Simulation summary

We ran harmonic transition-state theory on r2SCAN+rVV10//rev-vdW-DF2 on the reaction RhCl(CO)2* → RhCl(CO)* + CO* on Si-terminated MnP-type RhSi(011) (axes b < a < c) precovered with 7.6 Cl per nm² (1.58 nm² cell) (remark: the same calculation in rev-vdW-DF2 missed its lab check on clean surfaces' barriers; the layer rearranges into a higher form than its reference, and a lower one may exist; an adsorbed state may be short-lived; may be too fast, as any rise to the separated fragments isn't counted) and found that its log10 k_fwd (s⁻¹) at 200 °C is 6.2, its log10 k_fwd (s⁻¹) at 300 °C is 7.4 and its log10 k_fwd (s⁻¹) at 400 °C is 8.3.

We ran r2SCAN meta-GGA on an In atom (neighbours O at 2.05, 2.11, 2.11, 2.12 and 2.47 Å; nearest metal Ga at 3.35 Å; 2.91 Å from the defect) at interstitial H (charge +1; as a hydroxyl; nearest metals Ga at 2.4 Å, In at 2.6 Å, In at 2.7 Å, In at 2.9 Å and In at 3.1 Å) in a-InGaO (In:Ga = 3:1) (remark: not checked against measurements; a learned potential made the glass; without the cell's charged background, about 0.2 eV higher per unit of positive charge; with the core hole its sign may differ) and found that its initial-state In 1s core-level shift (CLS) from the mean In binding energy in the defect-free film is 0.11 eV and its initial-state In 1s core-level binding energy shift relative to the same atom in the defect-free structure is 0.22 eV.